DFT results

compound  theory  result
Ag(100)|MgO|NiO|NiO  PBE+U  electron work function 3.54 eV; ordering energy 65.1 meV; stress in the film -2.23 N/m; interfacial separation energy 0.359 J/m²
Ag(100)/NiO/NiO heterostructure  VASP (PBE+U)  electron work function 3.50 eV; ordering energy 44.3 meV; interfacial separation energy 0.435 J/m²
Au(100)|NiO|MgO at −1% strain  PBE+U  electron work function 3.45 eV; ordering energy 67.3 meV; stress in the film -1.20 N/m; interfacial separation energy 0.318 J/m²
Pd(100)|MgO|NiO|MgO at −1.5% strain  VASP (PBE+U)  electron work function 3.55 eV; ordering energy 67.2 meV; interfacial separation energy 0.665 J/m²
Au(100)|NiO|NiO|NiO at +0.2% strain  VASP (PBE+U)  electron work function 3.94 eV; ordering energy 60.1 meV; interfacial separation energy 0.397 J/m²